Crystal, Symmetry, Functional, Remark, Result
Na3CrH6, C2/m, mBJ, -, net magnetic moment μ 0.3 μB per atom
Sc2MnNi2, Immm, DFT (LDA), not the ground state, mean density of states in a window of roughly ±0.2 eV centred on EF 0.983 states/eV per atom; spin polarisation of the electronic states near the Fermi level -10.48 %; largest on-site spin moment 3.066 μB